First-principles data

Mo3Rb2Sb3Se3Tc3 [Pm], nonmagnetic calculation | r2SCAN+rVV10 | enthalpy of formation: -0.47 eV atom⁻¹
Y4Sc3S8 [I4/mmm] | DFT-PBEsol | volume: 20.3 Å3/atom
HgNa2S4Si [I-4] | DFT-HSE06 | calculated bandgap energy: 3.20 eV
(10-17)-oriented ErRbS2 surface [R-3m] | DFT-r2SCAN | surface formation energy: 0.47 J/m²
KNO2Zr2 [R3m] | DFT-r2SCAN | K_0: 145 GPa
CTiV [I-42d], dilute-limit O incorporation | DFT-r2SCAN | E_sol(O_C): -4.92 eV | C-site substitutional solution enthalpy of O at solute saturation: 0.64 eV | ΔV per O-for-C substitution: -2.2 Å³
AlInPd2 [P4/mmm] | DFT-r2SCAN | volume: 15.8 Å3/atom
N3Ti2Zr [Immm] | DFT-r2SCAN | volume: 10.4 Å3/atom
Ta36SnSi17C18 [P-6m2] | DFT-r2SCAN | magnetization M: 0.00 μB/atom
(10-12)-oriented N4Ti5 surface [P-3m1] | DFT-r2SCAN | surface formation energy: 2.01 J/m²
(001)-oriented CuN2Se2Zr2 surface [P2/m] | DFT-PBEsol | surface formation energy: 0.22 J/m²
HfTaNbC3 [C2/c] | DFT-r2SCAN | shear modulus: 219 GPa | modulus of elasticity in tension: 527 GPa
Hf2Te11 [C2/m] | r2SCAN+D4 | enthalpy of formation: -0.47 eV atom⁻¹
Zr5Pb2B8 [P3m1] | DFT-r2SCAN | K_0: 166 GPa
ReAu11Bi6Sb12Te6 [P3] | DFT-r2SCAN | magnetization M: 0.00 μB/atom
AgGaO7V2 [C2] | DFT-HSE06 | enthalpy of formation: -1.99 eV atom⁻¹